## CdZn2S2Se (Imm2), on the lattice of MgZn2S2Se
PBEsol results
remark: doubtful
ε(0): 9.6

## Na3Cr6O13 (No. 12)
r2SCAN results
largest local spin magnetic moment μ_spin: 2.560 μ_B

## ScAlN2 (No. 156), uniaxial strain ∥ [0001]: -0.75%
r2SCAN results
energy relative to the unstrained structure: 0.257 meV atom⁻¹
axial stress under uniaxial loading (tensile positive): -0.879 GPa

## Sc2AlN3 (I4/mmm), +1% uniaxial strain along [110]
PBE results
lattice parameter along the a axis: 3.138 angstrom
c lattice constant: 13.03 angstrom
crystallographic density Dx: 4.113 g/cm^3
mean NN distance: 2.097 angstrom
shortest N–neighbor distance in the first coordination shell: 2.076 angstrom
d_max from N to its first coordination shell: 2.322 angstrom

## Ni4SiGe3 (No. 6), under biaxial strain of -1% in the (001) plane
PBEsol results
V/N: 12.7 Å³/atom

## Li2CdPb (No. 216)
revPBE results
near-Fermi-level density of states (DOS, window half-width ≈ 0.2 eV): 0.199 states/eV per atom

## In4NP3 (No. 160), uniaxial strain ∥ [1-100]: -3%
GFN1-xTB (tight binding) results
energy relative to the unstrained structure: 4.901 meV atom⁻¹
axial stress under uniaxial loading (tensile positive): -2.050 GPa

## B2 AuZn (Pm-3m), at 10 GPa
PBEsol results
theoretical E_gap: 0.00 eV
experimental value: AuZn (CsCl type, Pm-3m) at ambient pressure: band gap = 0 eV (a metal, no gap)

## VWSb2 (No. 164)
PBE results
formation energy per atom: 0.33 eV atom⁻¹

## Ba3Ru2CrO9 (P63/mmc)
PBE+U results
lattice parameter along the a axis: 5.757 angstrom
c lattice constant: 14.12 angstrom

## InBr3, sheet
r2SCAN results
lattice parameter along the a axis: 6.812 angstrom
mean NN distance: 2.699 angstrom
thickness between the outermost atoms: 3.109 angstrom

## Na2WTlF6 (No. 225)
PET-MAD-S 1.6 (machine-learned potential) results
remark: without LO-TO splitting
highest phonon wavenumber at q = 0 (without LO–TO splitting): 467 cm-1

## VFe6Co5 (No. 65), under +6.75% shear between [100] and [010]
PBE results
remark: doubtful
mean NN distance: 2.420 angstrom
shortest Co–neighbor distance in the first coordination shell: 2.415 angstrom
d_max from Co to its first coordination shell: 2.537 angstrom

## Li2PdAu (Fm-3m)
LDA results
V/N: 12.9 Å³/atom

## Al2SeS, sheet, with the lattice vectors of Ga2SeS
HSE06@PBE results
theoretical direct band gap: 3.533 eV

## TiSiO4 (No. 3)
PBE results
remark: doubtful: it includes the strain energy of another functional's geometry
formation energy per atom: -2.91 eV atom⁻¹